Simulation summary

formula	space group	theory	phonon mean free path at 50% cumulative lattice thermal conductivity at 300 K (BTE, r2SCAN+U) [nm]	4-phonon to total scattering rate ratio τ_4ph⁻¹/τ_tot⁻¹ for heat-carrying modes (phonon BTE, r2SCAN+U, 300 K) [%]
monoclinic BaCuCdF7	P2_1/c	r2SCAN+U	12.0	11.7
beta-CrPO4	Cmcm	r2SCAN+U	74.9	2.9